Calculated properties

trigonal La7C36O6 (P-31m) by r²SCAN+rVV10 → formation energy -0.80 eV/atom
Ca2Ta(PO4)3 (Fddd), ion: Mn2+ by r²SCAN+U, scaled to measurement → energy of Mn²⁺'s emission from r2SCAN+U 2.20 eV
triclinic sodium tungsten sulfide (Na4W5S20) (P1), (001) slab by r²SCAN+rVV10 → surface energy 0.12 J/m2
RbK3Cu12Se8 (R-3m) by DFT (r2SCAN) → bulk modulus 19 GPa
SrZnTe2 (Pnma), (113) surface by r²SCAN+rVV10 (remark: perhaps lowered by a distortion) → surface energy 0.47 J/m2
monoclinic MgSi2O5 (C2/c) by hybrid DFT (HSE06) → calculated band gap 6.32 eV
TiNb3S6 (Pm), (10-1) surface by r²SCAN+rVV10 → surface energy 0.47 J/m2
orthorhombic nickel titanium oxide (NiTi11O24) (Pmma) by r²SCAN+U → magnetic moment 0.00 μB/atom